Computed values

Compound; System; Theory; Remark; Initial-state O 1s binding-energy shift (relative to its element's mean in the defect-free film) [eV]; Initial-state O 1s binding-energy shift (relative to the same atom without the defect) [eV]
underdense amorphous InGaZnO₄ of density 5.53 g/cm³; "O atom (bonded to 2 In and 1 Ga; 3.57 Å from the defect) at interstitial H (charge -1; as a hydroxyl; nearest metals Ga at 2.4 Å, In at 2.6 Å, In at 2.7 Å, Ga at 2.7 Å and Ga at 2.9 Å)"; DFT (r2SCAN); "not checked against measurements; a learned potential made the glass; metals trap two of the electrons, and in HSE06 such forms are almost never as stable as charge +1; without the cell's charged background, about 0.2 eV higher per unit of positive charge; with the core hole its sign may differ"; -0.13; -0.09